First-principles data

We ran r2SCAN with half a core hole on an O atom (of a hydroxyl; neighbours Ga at 1.90 Å (which has 4 O), Ga at 1.94 Å (4 O); H at 0.979 Å; 0.98 Å from the defect) at interstitial H (charge +1; as a hydroxyl; nearest metals Ga at 2.4 Å, Ga at 2.4 Å, Ga at 3.0 Å, Ga at 3.1 Å and In at 3.4 Å) in amorphous indium-gallium oxide (1:2 In:Ga) (1 eV broadening, energy scale calibrated to ZnO's measured peak) (remark: not checked against measurements; a learned potential made the glass) and found that its O K-edge absorption cross section at the 1st of 3 peaks is 1.51 Mb, its X-ray absorption cross-section σ at the 2nd of 3 O K-edge peaks is 1.35 Mb and its maximum cross-section of the 3rd of 3 peaks in the O K-edge absorption spectrum is 0.66 Mb.
When an O atom (bonded to 2 In and 1 Ga at 1.85 to 2.28 Å) in amorphous 3:2:1 indium-gallium-zinc oxide (defect-free, quenched sample 6) is calculated with HSE06 on r2SCAN geometries (remark: such values missed their lab check; a learned potential made the glass), the ¹⁷O quadrupole coupling C_Q (eQV_zz/h) is 5.39 MHz.
When the reaction Sc(Me-amd)3* → Sc(Me-amd)2* + Me-amd* on Al/Sc-terminated Al3Sc(111) precovered with 2.0 Me-amd per nm² (2.03 nm² cell, Me-amd: N,N'-dimethylacetamidinate) is calculated with harmonic transition-state theory on r2SCAN+rVV10//rev-vdW-DF2 (remark: the same calculation in rev-vdW-DF2 missed its lab check on clean surfaces' barriers; the layer rearranges into a higher form than its reference, and a lower one may exist; any barrier to entering the layer is left out; may be too fast, as any rise to the separated fragments isn't counted), the log10 of the reactive uptake coefficient at 300 °C, excluding site blocking by the layer is -13.8.
We ran DFT-r2SCAN on interstitial W in alpha-Al2O3 (space group R-3c) (net spin 1 μB at charge -1 and 0 μB at charge -2) (remark: one charge is never the lowest (negative U); this method missed its lab check) and found that its charge-state transition level (−1/−2) referenced to the VBM is 6.12 eV and its charge-state transition level (−1/−2) under the CBM is 1.03 eV.
We ran DFT-r2SCAN on vacancy-mediated migration of Nb in AlRu (space group Pm$\bar{3}$m, No. 221) (on Al's site, paired with a vacancy of Al) (remark: not checked against measurements; activation energies built on it missed their lab check) and found that its migration energy for three-dimensional diffusion is 3.91 eV and its highest transition-state energy among the impurity hops, referenced to the ground-state impurity–vacancy complex is 3.91 eV.
We ran DD-PBE0 on HSE06 geometries on a substitutional N impurity at the O site adjacent to a substitutional N impurity at the O site in ZrHfO$_4$ (space group Pc, No. 7) (polar orthorhombic phase, Hf and Zr in alternate (001) planes, charge -1, spin 1/2, on the O site with 2 Hf and 1 Zr at a mean 2.11 Å and the O site with 2 Hf and 2 Zr at a mean 2.19 Å, about C1 symmetry, nucleus: O with 2 Zr at 2.02 to 2.22 Å and 1 Hf at 2.11 Å, 2.86 Å from the atom with the most spin) (remark: this charge is never the stable one) and found that its isotropic part of the ¹⁷O hyperfine tensor is -9.13 MHz, its anisotropic part b of the ¹⁷O hyperfine interaction (A∥ = a$_{iso}$ + 2b) is -3.77 MHz and its Voronoi atomic spin population ρ is 0.021 electrons.
We ran r2SCAN on HSE06 geometries on a substitutional Ti impurity at the Ga site adjacent to a substitutional Ge impurity at the Ga site in monoclinic Ga$_2$O$_3$ (charge +1, spin 1/2, on the Ga site with 4 O at a mean 1.84 Å and the Ga site with 6 O at a mean 2.00 Å, about C1 symmetry, nucleus: O with 2 Ga at 1.82 to 1.94 Å and 1 Ti at 2.00 Å, 2.0 Å from the atom with the most spin) (remark: in a test radical the isotropic part was over 25% off the all-electron value) and found that its isotropic part of the ¹⁷O hyperfine tensor is 2.04 MHz and its anisotropic part b of the ¹⁷O hyperfine interaction (A∥ = a$_{iso}$ + 2b) is -2.05 MHz.
We ran r2SCAN on HSE06 geometries on a substitutional Pt impurity at the Si site in zinc-blende SiGe (an ordered alloy, charge +1, spin 1/2, about C3v symmetry, nucleus: Ge with 3 Si at 2.39 to 2.40 Å and 1 Pt at 2.42 Å, 2.42 Å from the atom with the most spin) (remark: sensitive to the k-mesh; the isotropic part lacks core polarization) and found that its isotropic ⁷³Ge hyperfine constant is -36.4 MHz and its anisotropic ⁷³Ge hyperfine coupling constant b (A∥ = a + 2b) is -10.7 MHz.
When amorphous Ni$_{50}$Ta$_{50}$ with one added Bi atom (relaxed from the largest voids, mean over sites) is calculated with PBEsol on r2SCAN geometries (remark: not checked against measurements; a learned potential made the glass), the solution energy relative to bulk Bi is 2.33 eV and the dissolution energy at the saddle point of the lowest-barrier hop, relative to bulk Bi is 3.96 eV.
When a substitutional W impurity at the Hf site adjacent to a substitutional Sc impurity at the Hf site in baddeleyite-type HfO$_2$ (charge 0, spin 1/2, about C1 symmetry, nucleus: O with 1 W at 1.92 Å and 2 Hf at 2.15 to 2.18 Å, 1.92 Å from the atom with the most spin) is calculated with r2SCAN on HSE06 geometries (remark: in a test radical the isotropic part was over 25% off the all-electron value), the isotropic part of the ¹⁷O hyperfine tensor is -0.29 MHz and the anisotropic part b of the ¹⁷O hyperfine interaction (A∥ = a$_{iso}$ + 2b) is -5.56 MHz.
When the band of the Pt-C stretch of CH3 bonded to Pt (mixed with the Pt-C stretch of CH3 bonded to two Mo and Pt; one mode per cell) at the reacting site after the step Pt(MeCp)Me3 → Pt(MeCp)Me2* + Me* on clean Mo(110) (1.1 nm² cell) is calculated with rev-vdW-DF2 (remark: such values missed their lab check in r2SCAN+rVV10; other bonds also changed, which the equation doesn't show; the product may have lower forms), the harmonic vibrational wavenumber ν̃ is 464 cm-1.
We ran optB88-vdW on rev-vdW-DF2 geometries on an ordered monolayer of the phosphonic acid C4H11O3P (R-PO(OH)2 → RPO3H* + ½ H2, R = butyl) on clean Al(111) (4.84 molecules per nm², 1 per cell) (remark: this kind of calculation missed its lab check; such changes were mostly too negative; noisy by about 0.05 eV; a thicker slab binds a little more weakly) and found that its work function change upon coating is -2.10 eV.
When a substitutional Sc impurity at the Ta site in ferroelectric TaLiO$_3$ (space group R3c, No. 161) is calculated with DD-RSH-CAM (remark: this charge state isn't settled), the shortest Sc–O bond length, q = -2 is 2.03 Å and the distance of the Sc atom from the lattice site, charge -2 is 0.02 Å.
We ran DFT-r2SCAN on an O atom (bonded to 2 In and 1 Ga; 2.78 Å from the defect) at an O vacancy with one H 2.3 Å away (charge -1; as H on metal; the missing O was bonded to 1 In, 1 Ga and 1 Zn; the metals nearest to the vacant site are Ga at 1.6 Å, In at 1.8 Å, Zn at 2.6 Å, Zn at 2.9 Å and Ga at 3.4 Å) in amorphous 2:1:1 indium-gallium-zinc oxide (remark: such values missed their lab check; a learned potential made the glass; metals trap two of the electrons, and in HSE06 such forms are almost never as stable as charge +1) and found that its ¹⁷O quadrupole coupling C_Q (eQV_zz/h) is 4.27 MHz and its EFG asymmetry parameter η is 0.24.
We ran RPBE on rescaled r2SCAN geometries on a freestanding 1.84 nm (100) film of NbP (space group I4$_1$md, No. 109) (11 atomic layers, in a competing spin state with moments of up to 0.33 μB that sum to 0.58 μB) (remark: functionals differ widely on its moments) and found that its energy per 44-atom cell relative to the nonmagnetic state is 0.005 eV.
When a Zn atom (bonded to 4 O at 1.90 to 2.07 Å) in amorphous gallium-zinc oxide (1:2 Ga:Zn) (defect-free, quenched sample 5) is calculated with DFT-r2SCAN (remark: such values missed their lab check; a learned potential made the glass), the QCC C_Q for Zn-67 is 24.3 MHz and the EFG asymmetry parameter η is 0.88.
We ran ωB97X-D3(BJ) on the gas-phase protolysis NbH3Cp2 + HI → NbH2Cp2I + H2 and found that its length of the newly formed Nb–I bond in the first product is 2.84 Å, its Mayer bond index for the Nb-I bond formed in the first product is 0.96, its first product's Hirshfeld charge on niobium is 0.46 e, its H–H bond distance (new bond, second product) is 0.76 Å and its Mayer BO (new H-H bond, product 2) is 1.00.
When polar orthorhombic (Pca21) Hf0.5Zr0.5O2 with Ga on 6.25% of the cation sites and P on 6.25% of the cation sites (stress-free, one quasi-random Hf14Zr14Ga2P2O64 cell, single domain, axis 1 the long one and 3 along the polarization as counted from fluorite) is calculated with r2SCAN+rVV10 (remark: not checked against measurements; functionals disagree widely), the 33 component of the piezoelectric stress tensor e is -0.78 C/m².
When the reaction SiCl4(g) → SiCl3* + Cl* (dissociative adsorption) at the two atoms of one dimer (bare Si and bare Si) on otherwise H-covered 3C-SiC(001)-2×1 (1.52 nm² cell) is calculated with RPBE//r2SCAN+rVV10 (remark: r2SCAN+rVV10 missed its lab check on barriers), the transition-state energy relative to the adsorbed state is 0.34 eV, the E$_{TS}$ − E(separated reactants) is 0.69 eV, the reverse barrier is 2.16 eV and the overall kinetic barrier (largest cumulative energy climb between any state and a later one) is 0.69 eV.
We ran rev-vdW-DF2 on the reaction Ir(Me-amd)(CO)2* → Ir(Me-amd)(CO)* + CO* on Ir(111) precovered with 6.2 CH3 per nm² (1.61 nm² cell, Me-amd: N,N'-dimethylacetamidinate) (remark: this method missed its lab check on clean surfaces' barriers) and found that its E$_a$ from the adsorbed reactant is 0.34 eV, its transition-state energy relative to the gas-phase reactant is -1.45 eV and its ΔE$_{TS}$ relative to the clean surface (gas-phase reference for both) is 1.87 eV.
We ran DFT (LDA) on zinc blende GaN co-doped with 12.5% Zn and 12.5% Sn on the cation sites (stress-free, one quasi-random Ga36Zn6Sn6N48 cell) (remark: not checked against measurements) and found that its lattice parameter a is 4.521 Å.
We ran TASK on r2SCAN geometries on InP (space group F-43m) doped with 3.1×10²⁰ cm⁻³ Sc occupying 1.56% of the In sublattice (periodic array of neutral dopants, at the undoped r2SCAN+rVV10 lattice, no spin-orbit coupling) (remark: not checked against measurements) and found that its first moment of the second-lowest Sc d-derived conduction-band level, measured from the VBM is 2.98 eV, its lowest energy of the second-lowest Sc d-like level lying in the conduction band, measured from the valence-band maximum is 2.95 eV, its upper edge of the second-lowest scandium d level in the conduction band above the valence-band maximum is 3.16 eV, its filling of the second-lowest scandium d level in the conduction band is 0.0 % and its Sc weight of the second-lowest Sc d level in the CB is 52 %.
When an isolated slab with 6 metal-atom layers built from bulk P21/c ZrO$_2$ in the (001) orientation (2×1 cell, bare, doped with 2 Sm for Zr and 1 O vacancy per 54 Å² cell, dopants in the middle layers) is calculated with LDA on r2SCAN+rVV10 geometries (remark: not checked against measurements; the doped film is only metastable; includes a rearrangement of a face), the Sm incorporation energy from bixbyite Sm$_2$O$_3$ with monoclinic ZrO$_2$ formed is 0.230 eV per Sm and the size of the change in the vacuum-level discontinuity caused by doping is 0.52 eV.
When diffusion of the pair of substitutional Mg and a vacancy on Ni sites along the (011) twin boundary in MnP-type NiSi is calculated with DFT-PBEsol (remark: not checked against measurements; a path might leave an antisite behind), the migration barrier E$_m$, [100] direction is 1.98 eV, the migration barrier E$_m$, [01$\bar{1}$] direction is 2.59 eV, the minimum migration barrier over directions, relative to the bulk value is -0.30 eV and the migration barrier in the easiest direction minus the bulk's, plus the segregation energy is -1.23 eV.